{"compound": "CaMg7Hg8O16", "space_group": "C2/m", "method": "B3LYP", "formation energy [eV/atom]": -1.63}
{"compound": "W2B (ditungsten boride)", "space_group": "I4/mcm", "system": "(0 0 1) surface", "method": "the study of adsorption in HSE06 (starting from r2SCAN's structures)", "adsorption energy of H by HSE06 [eV]": -0.935}
{"compound": "B2 uranium antimonide (2 1 1) surface", "method": "DFT-r2SCAN", "surface energy [J/m2]": 0.69}
{"compound": "TiIrSi", "space_group": "Pnma", "method": "r2SCAN, at 300 K with vibrations", "volume at 300 K with vibrations by r2SCAN [Å³ per atom]": 14.58}
{"compound": "MgBe2Se3", "space_group": "Cmc21", "method": "r2SCAN+rVV10", "density [g/cm³]": 3.92, "energy above competing phases [meV/atom]": 37, "cohesive energy [eV/atom]": 4.03}
{"compound": "Hf2NbGe2 (2 0 1) surface", "space_group": "P4/mbm", "method": "DFT-r2SCAN", "work function [eV]": 4.32}
{"compound": "ZnInPSe", "space_group": "R3m", "method": "r2SCAN+rVV10", "formation energy [eV/atom]": -0.57}
{"compound": "ordered Ga0.5Al1.5O3", "space_group": "R-3", "system": "Na interstitial defect (Na_i)", "method": "r2SCAN, against HSE06's band edges", "defect's donor level, below the conduction-band bottom [eV]": 0.85, "defect's deepest level, from the nearer band edge [eV]": 0.85}